First-principles data

Formula	Space group	System	Method	Remark	Formation energy E_f [eV]
HfSiC2	Pmc21	neutral Si antisite on the Hf site (Si_Hf), 32-atom cell, from the pure elements	revTPSS	doubtful: it includes the strain energy of another functional's geometry	0.98